First-principles data

We ran RPBE on r2SCAN geometries on the recoil ejection of H from the surface of α-cristobalite SiO2(101) with 4.9 single silanols per nm² (primary knock-on atom H in the topmost position, 1 H–O bond to the slab, directed along the normal toward vacuum, 1.63 nm² cell, 0 K) (remark: not checked against measurements) and found that its frozen-atom removal energy (to take neutral H far away with every atom frozen) is 5.35 eV.
When Ni(iPr-dad) adsorbed on Si-terminated NiSi2(111) (iPr-dad: 1,4-diisopropyl-1,4-diazabutadiene) is calculated with optB88-vdW//rev-vdW-DF2 (remark: the same calculation in rev-vdW-DF2 missed its lab check), the formation energy (against Ni(s), CH4(g), NH3(g) and H2(g)) is 5.49 eV.
We ran r2SCAN + SOC on LuRu2Si2 (space group I4/mmm) (r²SCAN geometry) and found that its product ρλ of resistivity and mean free path (constant mean free path, along a) is 15.5 ×10⁻¹⁶ Ω m², its product ρλ of resistivity and mean free path (constant mean free path, along c) is 10.1 ×10⁻¹⁶ Ω m² and its product ρλ of resistivity and mean free path (constant mean free path, from the conductivity's mean over directions) is 13.2 ×10⁻¹⁶ Ω m².
When the tellurium–boron complex (Te_Si–B_Si) in silicon (charge +1, C3v symmetry, local vibrational mode: the only one, 2-fold degenerate) is calculated with r2SCAN, the share of the mode's kinetic energy (on the defect's B) is 0.79, the share of the mode's kinetic energy (on a Si 2.08 Å from the defect's B, the highest in share of 3 such) is 0.07, the share of the mode's kinetic energy (on a Si 2.08 Å from the defect's B, the 2nd highest in share of 3 such) is 0.07 and the share of the mode's kinetic energy (on a Si 2.08 Å from the defect's B, the 3rd highest in share of 3 such) is 0.06.
We ran r2SCAN-D4/SMD//B3LYP-D4 on the aqueous cleavage of the Si-H bond of Si(BH3⁻)(SiH3)(OH)-H (a cluster model of silicon with boron) by water (pure water, 3 explicit water molecules added, direct reaction, no adduct formed) (remark: this method missed its lab check; the change with temperature is unreliable) and found that its log10 of the Eyring rate per bond in s⁻¹ (80 °C, in pure water) is -7.2 and its log10 of the Eyring rate per bond in s⁻¹ (160 °C, in pure water) is -5.1.
We ran r2SCAN on the vacancy–magnesium complex (v_C–Mg_Si) in 4H-silicon carbide (space group P6_3mc) (C on h and Si on k, m = 1 μB at charge -1, m = 0 μB at charge -2, q = -1 in a metastable configuration) (remark: such barriers missed their lab check, and real ones can be far lower) and found that its classical capture barrier from the configuration-coordinate curves (electron capture at charge -1) is 0.05 eV and its Marcus capture barrier (electron capture at charge -1) is 0.05 eV.
When an O atom (bonded to 3 In and 1 Zn; to 2 In and 2 Zn without the defect; 3.84 Å from the defect) at interstitial H (charge +1; as a hydroxyl; nearest metals Zn at 2.5 Å, Zn at 2.5 Å, In at 2.7 Å, In at 2.9 Å and Zn at 3.1 Å) in amorphous In-Zn-O with In:Zn = 1:2 is calculated with r2SCAN (remark: such values missed their lab check; a learned potential made the glass; includes a lasting rearrangement of the glass), the quadrupole coupling C_Q of ¹⁷O is 2.93 MHz and the field-gradient asymmetry η is 0.25.
We ran r2SCAN + Boltzmann transport with a constant relaxation time on KAu4Sn2 (space group I-4c2) (r2SCAN structure) (remark: this method missed its lab check on Hall coefficients for a constant mean free path) and found that its ordinary weak-field Hall coefficient at 295 K (negative if electron-like) (field along a) is -4.21 ×10⁻¹⁰ m³/C, its ordinary weak-field Hall coefficient at 295 K (negative if electron-like) (field along c) is 11.5 ×10⁻¹⁰ m³/C and its ordinary weak-field Hall coefficient at 295 K (negative if electron-like) (averaged over directions) is 1.02 ×10⁻¹⁰ m³/C.
We ran LDA on a 5-layer stack of WSe2 in AbA BaB AbA BaB AbA stacking (sites lettered from the bottom, anions in capitals) (remark: not checked against measurements) and found that its mean electrostatic potential at layer 2's atoms minus layer 1's (from the bottom) is 13.1 mV, its mean electrostatic potential at layer 3's atoms minus layer 2's (from the bottom) is -0.1 mV, its mean electrostatic potential at layer 4's atoms minus layer 3's (from the bottom) is 0.1 mV and its mean electrostatic potential at layer 5's atoms minus layer 4's (from the bottom) is -13.1 mV.
We ran r2SCAN+rVV10 on the reaction SiHCl3 → SiHCl2* + Cl* on non-crystalline Al2O3 with 7.2 surface OH groups per square nanometer (1.11 nm² of surface per supercell) (remark: this method missed its lab check on barriers; includes a surface proton's move; one patch of a glass that a learned potential made; other bonds change too; the slab has a lower form) and found that its activation barrier (from the adsorbed state) is 0.19 eV.
We ran LAK on r2SCAN geometries on an O atom (bonded to 2 In and 1 Zn; 3.83 Å from the defect) at an O vacancy (charge +2; the missing O was bonded to 3 In; nearest metals In at 1.9 Å, In at 2.2 Å, In at 2.6 Å, In at 3.5 Å and In at 3.7 Å) in amorphous oxide with a metal composition of In:Ga:Zn = 10:1:1 (remark: such values missed their lab check; a learned potential made the glass; the structure isn't a minimum in HSE06; includes a lasting rearrangement of the glass) and found that its quadrupole coupling C_Q of ¹⁷O is 4.64 MHz.
We ran HSE06 on r2SCAN geometries on an In atom (neighbours O at 2.06, 2.12, 2.13 and 2.19 Å; H at 1.86 Å; nearest metal In at 3.16 Å; 1.86 Å from the defect) at interstitial H (charge -1; as H on metal; nearest metals In at 1.9 Å, In at 2.2 Å, Ga at 2.6 Å, Ga at 2.6 Å and Zn at 2.8 Å) in glassy InGaZnO4 (remark: such values missed their lab check, which had only other elements; a learned potential made the glass; usually not the lowest form at this charge) and found that its quadrupole coupling C_Q of ¹¹⁵In is -194 MHz and its field-gradient asymmetry η is 0.78.
We ran r2SCAN+rVV10 on tetrakis(dimethylamido)hafnium adsorbed on a full inhibitor layer of (dimethylamino)trimethylsilane (bound by SiMe3(NMe2) → SiC5H14N* + ½ H2; 1.9 per nm²) on clean Ru(0001) surface (1.57 nm² of surface per supercell) and found that its shortest distance from the molecule's Hf to an inhibitor's H is 3.33 Å, its height of the precursor's Hf above the undisturbed layer's top heavy atom is 2.7 Å and its net Bader charge of the adsorbed molecule is 0.01 e.
When an isolated pair of neutral Te and Cs atoms (lowest electronic state found, relative to the separate atoms) is calculated with scalar-relativistic Hartree-Fock (remark: not checked against measurements), the interaction energy (2.4 Å apart) is 2.472 eV, the interaction energy (2.6 Å apart) is 0.584 eV and the interaction energy (2.8 Å apart) is -0.461 eV.
We ran rev-vdW-DF2 on the band of the torsion of CH3 bonded to Si (one mode per cell) at the reacting site after the step O-H* + SiMe2(NMe2)2 → O-SiMe2(NMe2)* + HNMe2 on hydroxylated m-HfO2(-111) surface (OH coverage: 2.3 nm⁻² terminal, 2.3 nm⁻² bridging) (computational cell 1.3 nm² in area) (remark: such values missed their lab check in r2SCAN+rVV10; the product may have lower forms; less sure, as it couples to atoms that were held) and found that its harmonic wavenumber is 307 cm-1.
When acac ligand loss from Al(C2H5)(acac)* to give Al(C2H5)* and acac* on IrAl(110) with Al/Ir termination (acac: acetylacetonate) is calculated with harmonic transition-state theory on RPBE//rev-vdW-DF2 (remark: the saddle has no imaginary mode on a rigid slab; the surface itself rearranges; a much lower path may exist), the log10 of the forward rate constant in s⁻¹ (200 °C) is -0.2, the log10 of the forward rate constant in s⁻¹ (300 °C) is 2.2, the log10 of the forward rate constant in s⁻¹ (400 °C) is 3.8 and the log10 of the backward rate constant in s⁻¹ (300 °C, per site at unit coverages) is 5.6.
We ran binary-encounter-Bethe (BEB) theory on Hartree-Fock orbitals with an ωB97M-V threshold on gaseous Al(NEtMe)3 (name: tris(ethylmethylamido)aluminium) (remark: not checked against measurements) and found that its peak total electron-impact ionization cross section is 34.1 Å² and its electron energy at the peak of the ionization cross section is 74 eV.
We ran r2SCAN-D4//ωB97X-D3(BJ) on the gas-phase EI fragmentation WCl2(OH) + e⁻ → [WCl(OH)]⁺ + Cl + 2e⁻ (remark: not checked against measurements) and found that its thermochemical threshold energy at 0 K is 11.81 eV.
We ran r2SCAN on Al-doped Ir Σ5 (310)[001] symmetric tilt grain boundary (fcc) (preferred segregation site, areal solute density 1/0.94 nm⁻²) and found that its shortest Al-Ir distance from the solute is 2.45 Å, its Bader charge of the Al solute is 2.28 e and its Voronoi volume of the Al solute is 14.6 Å³.
When an ordered monolayer of the thiol C4H10S (R-SH → RS* + ½ H2, R = butyl) on bare Ni(111) surface (coverage 5.5 molecules nm⁻², 2 per surface cell) is calculated with optB88-vdW on rev-vdW-DF2 geometries (remark: not checked against measurements), the reaction energy per molecule (from the uncoated surface and the gas, negative if favourable) is -1.99 eV.
We ran ωB97M-V/SMD//B3LYP-D4 with no outer waters on the aqueous conversion of [Cu(H2O)6]²⁺ (octahedral, doublet) to [Cu(H2O)4]²⁺ (square planar, doublet) (liquid water as the balancing species) (remark: not checked against measurements) and found that its standard Gibbs energy change at 25 °C is 33.1 kJ/mol.
We ran r2SCAN on an O atom (bonded to 2 In and 2 Ga; 3.49 Å from the defect) at an O vacancy (charge 0; the missing O was bonded to 2 In and 1 Ga; nearest metals In at 1.6 Å, In at 1.8 Å, In at 2.7 Å, Ga at 2.8 Å and Ga at 3.4 Å) in amorphous oxide with a metal composition of In:Ga:Zn = 2:1:1 (remark: not checked against measurements; a learned potential made the glass; with the core hole its sign may differ) and found that its initial-state O 1s binding-energy shift (relative to its element's mean in the defect-free film) is 0.68 eV and its initial-state O 1s binding-energy shift (relative to the same atom without the defect) is -0.07 eV.
We ran transition-state theory on r2SCAN-D4//PBE0-D3(BJ) on the gas-phase reaction Ir(hfac)(chd) + H2 → IrH(chd) + Hhfac (chd: 1,3-cyclohexadiene, hfac: hexafluoroacetylacetonato) (remark: not checked against measurements; the saddle lies below the separated products; oxidative addition wasn't searched) and found that its log10 of the rate per molecule in s⁻¹ under 100 Pa of the co-reactant (200 °C) is -9.3, its log10 of the rate per molecule in s⁻¹ under 100 Pa of the co-reactant (300 °C) is -5.8 and its log10 of the rate per molecule in s⁻¹ under 100 Pa of the co-reactant (400 °C) is -3.3.
When an isolated pair of neutral B and Xe atoms (lowest electronic state found, spin-unrestricted) is calculated with scalar-relativistic r2SCAN, the expectation value of S² (0.15 Å apart) is 3.75, the expectation value of S² (0.2 Å apart) is 0.76, the expectation value of S² (0.25 Å apart) is 0.76, the expectation value of S² (0.3 Å apart) is 0.76, the expectation value of S² (0.35 Å apart) is 3.75 and the expectation value of S² (0.4 Å apart) is 3.75.
We ran r2SCAN on substitutional H (H_Ru) in the off-centre configuration in ruthenium aluminide (space group Pm-3m) (remark: not checked against measurements) and found that its formation energy relative to that of H's most stable site (extreme Ru-rich limit, where a native defect costs no energy) is 1.46 eV, its formation energy relative to that of H's most stable site (extreme Al-rich limit, where a native defect costs no energy) is 0.51 eV and its formation energy relative to that of H's most stable site (chemical potentials midway between their two extremes) is 0.99 eV.
When the carbon–carbon complex (C_O–C_O) in ordered Hf0.5Zr0.5O2 (space group Pc) (polar orthorhombic phase, Hf and Zr in alternate (001) planes, charge -2, at a 4-fold site of O and a 3-fold site of O, C1 symmetry, local vibrational mode: the 2nd highest of 2, an asymmetric Hf-C-Zr stretch) is calculated with r2SCAN (remark: may lie within the host's longitudinal optical band), the share of the mode's kinetic energy (on one of the defect's two C) is 0.72, the share of the mode's kinetic energy (on a nearby O) is 0.06 and the share of the mode's kinetic energy (on the other of the defect's two C) is 0.03.
When S on O's site in tetragonal PbTiO3 (space group P4mm) (on the 1b site with 1 Ti neighbours at a mean 1.76 Å) is calculated with G0W0 from r2SCAN + r2SCAN relaxation energies (remark: an unsure finite-size correction; the host's gap is unsure; not converged with the cell's size; not checked against measurements), the transition level above valence band (+6/0) is 0.52 eV.
When Se adatom on a freestanding 2H-MoS2 monolayer is calculated with HSE06 (remark: such sites, shapes and spins missed their lab check), the net spin moment (charge +1) is 1 μB, the distance from the Se atom to its nearest neighbour, S (charge +1) is 2.12 Å, the height of the Se atom above the sheet's outer atomic plane (charge +1) is 2.07 Å, the Bader charge of the Se atom (charge +1) is 0.22 e, the net spin moment (charge 0) is 0.0 μB and the distance from the Se atom to its nearest neighbour, S (charge 0) is 2.09 Å.
We ran rev-vdW-DF2//r2SCAN+rVV10 on the etch step (*Si)2(*SiCl)GeCl + Cl2(g) → (*Si)2GeCl2 + *SiCl2 (Cl2 breaking the Ge-Si dimer bond) on Si0.5Ge0.5(100)-(2×1) with one Cl per dimer atom (site with one Ge atom initially bonded to one Cl (2.16 Å) and three Si (2.40, 2.41, 2.46 Å), 1.22 nm² surface cell) (remark: r2SCAN+rVV10 missed its lab check on barriers; a lower path may exist; one random arrangement of the alloy) and found that its activation barrier (from the adsorbed state) is 0.94 eV, its transition-state energy (relative to the separated reactants) is 0.76 eV, its reverse barrier is 2.20 eV and its overall barrier (largest rise from any state to a later one) is 0.94 eV.
When rutile TiO2 with 1 Al for Ti and 1 Ta for Ti in 16 formula units (lowest arrangement found, stress-free, space group Fmmm, the ideal rutile cell's axes a ≤ b, single domain at 0 K and fixed strain) is calculated with r2SCAN+rVV10 with PBEsol's Born charges and ε∞ (remark: this method missed its lab check; functionals disagree over twofold along one direction; undoped rutile TiO2 comes out much too soft), the mean static permittivity is 218, the static permittivity along a is 198, the static permittivity along b is 198 and the static permittivity along c is 259.
We ran optB88-vdW on rev-vdW-DF2 geometries on an ordered monolayer of the thiol C10H5F17S (R-SH → RS* + H*, R = 1H,1H,2H,2H-perfluorodecyl, H* on a surface anion) on bare monoclinic ZrO2(-111) (remark: this kind of calculation missed its lab check; at one density or more, protons moved, so the layer isn't quite the equation's product) and found that its packing density with the lowest energy per molecule (out of 2.25 and 3.38) is 2.25 molecules/nm².
When the aqueous cleavage of the Si-As bond of Si(OH)3-AsH2 (a cluster model of arsenic-doped silicon) by water (associative reaction in pure water with 3 more waters included explicitly) is calculated with LC-ωPBE-D3(BJ)/SMD//B3LYP-D4 (remark: this method missed its lab check; in ωB97M-V/SMD it lies below a neighboring minimum, so is no barrier from that side), the Gibbs energy of the first transition state relative to the separated reactants (Si-O forms, 25 °C) is 62.1 kJ/mol and the Gibbs energy of the third transition state relative to the separated reactants (2 H transfers, 25 °C) is 64.6 kJ/mol.